Simulation summary

With r²SCAN+rVV10, we obtain for a top Ti atom (originally bonded to 4 O and 2 F) carrying 1 NMe2 (the surface has 1 F fewer) on fluorinated anatase TiO2 (101) slab with 10.3 F atoms per square nanometre (1.16 nm² cell) a Bader charge of the Ti atom of 2.27 e, a total Bader charge of the ligands of -0.18 e, an outward displacement of the Ti atom of 0.15 Å, a length of the Ti atom's shortest bond to the surface of 1.91 Å and a number of the Ti atom's remaining bonds to the surface of 5.